Computed values

AlN, complex formed by interstitial H and a C atom occupying a N lattice site, charge 0, Cs symmetry, atom: the defect's C, with 1 H and 4 Al as neighbours
functional: r²SCAN
maximum eigenvalue of the atom's 3×3 on-site Hessian block (all other atoms frozen): 50.1 eV/Å²
middle eigenvalue of the on-site force-constant matrix with all other atoms held fixed: 19.0 eV/Å²
on-site force constant along the softest direction (all other atoms fixed): 17.1 eV/Å²

m-HfO2, Mg atom occupying a Hf lattice site, M_tot = 0 μ_B at q = 0, M_tot = 1 μ_B at q = -1
functional: DD-r2SCAN
remark: one charge is never the lowest (negative U); the host also self-traps holes; such values missed their lab check
optical ionization energy (vertical) for hole detrapping from charge 0: 6.22 eV

*C2H6 → *C2H5 + *H over Rh(211)
functional: RPBE//rev-vdW-DF2
transition-state energy relative to the gas-phase reactant: 0.87 eV

O vacancy occupied by two H in amorphous In-Ga oxide with In:Ga = 1:1, site-averaged value
functional: HSE06 (relaxed in HSE06) + transition-state theory with r2SCAN prefactors
remark: a learned potential made the glass; not checked against measurements
log10(rate/s⁻¹) at T = 100 °C, metal-bound H hopping to another metal by the lowest-barrier path, charge 0: -4.8
log10(rate/s⁻¹) at T = 250 °C, metal-bound H hopping to another metal by the lowest-barrier path, charge 0: 0.3
log10(rate/s⁻¹) at T = 400 °C, metal-bound H hopping to another metal by the lowest-barrier path, charge 0: 3.2